Formula, Space group, System, Theory, Remark, Magnetic moment [μB/atom], measured
MnPd2Ni, P4/mmm, -, PBEsol, not the ground state, 1.26, -
cubic FeRb₃H₆, Fm-3m, -, PBEsol+SOC, -, 0.10, -
rhombohedral SnCr₂NiO₆, R3, -, r2SCAN, -, 0.40, -
Sr3Fe3Si2SbO14, P321, spins up-up-down, PBEsol+SOC, -, 0.22, -
NdSF, P4/nmm, -, PBEsol, -, 1.00, -
tetragonal Co₂PtSc, P4/mmm, parallel spin alignment, HSE06, -, 0.74, -
Nb3Co2Al3, P-62m, -, r2SCAN, -, 0.28, -
monoclinic Sn₂FeTi₅O, Cm, -, HSE06, -, 0.39, -
tetragonal NiCaO₂, P4/mmm, pressure: 4 GPa, PBEsol+SOC, doubtful, 0.11, -
tetragonal Al₅IrCo₄, P4/mmm, -, LDA, doubtful, 0.00, -
tetragonal SnNiCo₂, P4/mmm, -, WC, -, 0.52, -
cubic Co₂MnGe, Fm-3m, "+3% biaxial strain in (001), no Poisson relaxation", r2SCAN, -, 1.27, "unstrained Co2MnGe (L21, Fm-3m): saturation moment per atom = 1.28 μB (spontaneous magnetisation at 4.2 or 5 K)"
rhombohedral NiCa₃O₄, R-3c, -, PBEsol, -, 0.25, -
rhombohedral Ni₂PdCo₅, R3m, -, r2SCAN, -, 1.38, -
tetragonal manganese aluminum, P4/mmm, "ε_[110] = -1.5%, uniaxial", PBEsol+SOC, -, 1.13, -
monoclinic VNb₃As₄Te₄, C2, pressure: 8 GPa, mBEEF, -, 0.20, -